DFT results

When In₂SnTe (indium tin telluride) (space group I4̄2d) is calculated with DFT-PBEsol, the stiffness matrix element C44 is 20.51 GPa, the Voigt-Reuss-Hill Poisson ratio ν_VRH is 0.311, the polycrystalline longitudinal elastic wave velocity vl is 3.198 km s⁻¹, the polycrystalline shear wave velocity is 1.676 km s⁻¹ and the θD^el is 169.2 K.

We ran PET-OMat-S (machine-learned potential) on CaAuAl₄Ge₂ (calcium gold aluminum germanide) (space group R3̄m) and found that its stiffness matrix element C44 is 30.71 GPa, its Voigt-Reuss-Hill Poisson ratio ν_VRH is 0.312, its polycrystalline longitudinal elastic wave velocity vl is 4.711 km s⁻¹, its polycrystalline shear wave velocity is 2.462 km s⁻¹ and its θD^el is 298.9 K.

When Cs3TeO4H (space group P-43m) is calculated with DFT-PBEsol, the stiffness matrix element C44 is 10.65 GPa, the Voigt-Reuss-Hill Poisson ratio ν_VRH is 0.288, the polycrystalline longitudinal elastic wave velocity vl is 2.782 km s⁻¹, the polycrystalline shear wave velocity is 1.518 km s⁻¹ and the θD^el is 169.4 K.

We ran MACE-MPA-0 (machine-learned potential) on intermetallic Ir₄NiAu (space group P4/mmm) and found that its stiffness matrix element C44 is 73.56 GPa, its Voigt-Reuss-Hill Poisson ratio ν_VRH is 0.338, its polycrystalline longitudinal elastic wave velocity vl is 4.482 km s⁻¹, its polycrystalline shear wave velocity is 2.219 km s⁻¹ and its θD^el is 303.8 K.

We ran DFT-PBEsol on ordered In₀.₄Ga₀.₆As₀.₈Sb₀.₂ (space group R3m) and found that its stiffness matrix element C44 is 25.94 GPa, its Voigt-Reuss-Hill Poisson ratio ν_VRH is 0.288, its calculated Vickers hardness (empirical relation) is 4.265 GPa, its polycrystalline longitudinal elastic wave velocity vl is 4.162 km s⁻¹, its polycrystalline shear wave velocity is 2.269 km s⁻¹ and its θD^el is 254.2 K.

We ran PET-MAD-S 1.6 (machine-learned potential) on SrPd₂P₄ (strontium palladium phosphide) (space group I4/mmm) and found that its stiffness matrix element C44 is 22.87 GPa, its Voigt-Reuss-Hill Poisson ratio ν_VRH is 0.342, its polycrystalline longitudinal elastic wave velocity vl is 5.126 km s⁻¹, its polycrystalline shear wave velocity is 2.511 km s⁻¹ and its θD^el is 312.4 K.

When Ni₆AlAs (nickel aluminum arsenide) (space group P4/mmm) is calculated with PET-OMat-S (machine-learned potential), the stiffness matrix element C44 is 104.6 GPa, the Voigt-Reuss-Hill Poisson ratio ν_VRH is 0.297, the polycrystalline longitudinal elastic wave velocity vl is 5.992 km s⁻¹, the polycrystalline shear wave velocity is 3.218 km s⁻¹ and the θD^el is 476.4 K.

We ran MACE-MPA-0 (machine-learned potential) on intermetallic BaMg₂Zn (space group R3m) and found that its stiffness matrix element C44 is 14.88 GPa, its Voigt-Reuss-Hill Poisson ratio ν_VRH is 0.264, its polycrystalline longitudinal elastic wave velocity vl is 3.529 km s⁻¹, its polycrystalline shear wave velocity is 1.997 km s⁻¹ and its θD^el is 209.4 K.

When LaPtBN (space group P4/nmm) is calculated with MACE-MPA-0 (machine-learned potential), the stiffness matrix element C44 is 57.27 GPa, the Voigt-Reuss-Hill Poisson ratio ν_VRH is 0.301, the polycrystalline longitudinal elastic wave velocity vl is 4.728 km s⁻¹, the polycrystalline shear wave velocity is 2.520 km s⁻¹ and the θD^el is 342.3 K.

We ran PET-OMAD-S (machine-learned potential) on LiY4Zn2Al (space group R-3m) and found that its stiffness matrix element C44 is 22.40 GPa, its Voigt-Reuss-Hill Poisson ratio ν_VRH is 0.280, its polycrystalline longitudinal elastic wave velocity vl is 4.238 km s⁻¹, its polycrystalline shear wave velocity is 2.344 km s⁻¹ and its θD^el is 275.2 K.

When intermetallic RuRh₃ (space group P6̄m2) is calculated with SevenNet-0 (machine-learned potential), the stiffness matrix element C44 is 50.59 GPa, the Voigt-Reuss-Hill Poisson ratio ν_VRH is 0.401, the polycrystalline longitudinal elastic wave velocity vl is 5.244 km s⁻¹, the polycrystalline shear wave velocity is 2.131 km s⁻¹ and the θD^el is 296.2 K. Measurements on Rh0.75Ru0.25 (alloy, Fm-3m) find a Debye temperature of 396.9 K (calorimetric, from 1.4 to 4.2 K data, low-temperature specific heat).

When PbCdSnTe3 (space group P3m1) is calculated with DFT-HSE06, the stiffness matrix element C44 is 12.86 GPa, the Voigt-Reuss-Hill Poisson ratio ν_VRH is 0.346, the polycrystalline longitudinal elastic wave velocity vl is 2.962 km s⁻¹, the polycrystalline shear wave velocity is 1.436 km s⁻¹ and the θD^el is 152.1 K.

We ran DFT-PBEsol on InTlSe2 (space group R3m) and found that its stiffness matrix element C44 is -10.74 GPa.

When Nb₂VC₃ (niobium vanadium carbide) (space group P3̄m1) is calculated with PET-OMAD-S (machine-learned potential), the stiffness matrix element C44 is 191.4 GPa, the Voigt-Reuss-Hill Poisson ratio ν_VRH is 0.267, the polycrystalline longitudinal elastic wave velocity vl is 8.179 km s⁻¹, the polycrystalline shear wave velocity is 4.613 km s⁻¹ and the θD^el is 703.0 K.

When In₆AlAs₆Bi (space group R3m) is calculated with PET-MAD-S 1.6 (machine-learned potential), the stiffness matrix element C44 is 21.08 GPa, the Voigt-Reuss-Hill Poisson ratio ν_VRH is 0.311, the polycrystalline longitudinal elastic wave velocity vl is 3.858 km s⁻¹, the polycrystalline shear wave velocity is 2.019 km s⁻¹ and the θD^el is 219.3 K.

We ran PET-MAD-S 1.6 (machine-learned potential) on LiLaTe2 (space group R-3m) and found that its stiffness matrix element C44 is 11.72 GPa, its Voigt-Reuss-Hill Poisson ratio ν_VRH is 0.280, its polycrystalline longitudinal elastic wave velocity vl is 3.190 km s⁻¹, its polycrystalline shear wave velocity is 1.764 km s⁻¹ and its θD^el is 185.2 K.